Simulation summary

Compound & Case & Theory & Remark & Result \\
\hline
TiO$_2$ (anatase, (101) surface, no adsorbates) & ordered monolayer of the carboxylic acid C8H8O2 (R-COOH → RCOO* + H*, R = benzyl, H* on a surface anion), 3.45 molecules/nm², 2 per cell & optB88-vdW on rev-vdW-DF2 geometries & not checked against measurements & reaction energy per molecule relative to the uncoated surface and gas-phase molecules (negative = favorable) -2.01 eV \\
bare RuAl(110) & ordered monolayer of the thiol C6H6S (R-SH → RS* + ½ H2, R = phenyl), 3.99 molecules per nm², 2 per cell & optB88-vdW on rev-vdW-DF2 geometries & not checked against measurements; r2SCAN+rVV10's magnetism here may be an artefact; a ring has leant over, and binds through its carbons & reaction energy per molecule relative to the uncoated surface and gas-phase molecules (negative = favorable) -2.33 eV \\
pristine (111) facet of Rh & ordered monolayer of the alkyne C20H38 (R-C≡CH → RCC* + ½ H2, R = octadecyl), 5.36 molecules/nm², 1 per cell & BEEF-vdW on rev-vdW-DF2 geometries & not checked against measurements & reaction energy per molecule relative to the uncoated surface and gas-phase molecules (negative = favorable) -2.76 eV; bare-substrate work function 5.37 eV \\
bare rutile GeO2(110) & ordered monolayer of the alcohol C12H26O (R-OH → RO* + H*, R = dodecyl, H* on a surface anion), 4.2 molecules per nm², 3 per cell & r2SCAN+rVV10 on rev-vdW-DF2 geometries & not checked against measurements; sensitive to the slab's thickness; protons moved, so the layer isn't quite the equation's product & reaction energy per molecule relative to the uncoated surface and gas-phase molecules (negative = favorable) -2.41 eV \\
pristine (111) facet of Ag & ordered monolayer of the carboxylic acid C7H6O2 (R-COOH → RCOO* + ½ H2, R = phenyl), 4.63 molecules/nm², 2 per cell & optB88-vdW on rev-vdW-DF2 geometries & not checked against measurements & reaction energy per molecule relative to the uncoated surface and gas-phase molecules (negative = favorable) -0.92 eV \\
hydroxylated monoclinic HfO2(-111), with 2.3 terminal OH and 2.3 bridging OH per nm² & ordered monolayer of the aminosilane C10H17NSi (O-H* + R-SiMe2(NMe2) → O-SiMe2R* + HNMe2, R = phenyl), 2.29 molecules per nm², 1 per cell & r2SCAN+rVV10 on rev-vdW-DF2 geometries & not checked against measurements & reaction energy per molecule relative to the uncoated surface and gas-phase molecules (negative = favorable) -1.28 eV \\
pristine AlN(10$\bar{1}$0) & ordered monolayer of the sulfonic acid C10H5F17O3S (R-SO3H → RSO3* + H*, R = 1H,1H,2H,2H-perfluorodecyl, H* on a surface anion), 3.24 molecules/nm², 1 per cell & optB88-vdW on rev-vdW-DF2 geometries & not checked against measurements & reaction energy per molecule relative to the uncoated surface and gas-phase molecules (negative = favorable) -6.26 eV \\
pristine ZrN(100) & ordered monolayer of the amine C4H11N (R-NH2 → RNH2*, R = butyl), 4.77 molecules/nm², 1 per cell & optB88-vdW on rev-vdW-DF2 geometries & not checked against measurements & reaction energy per molecule relative to the uncoated surface and gas-phase molecules (negative = favorable) -1.36 eV \\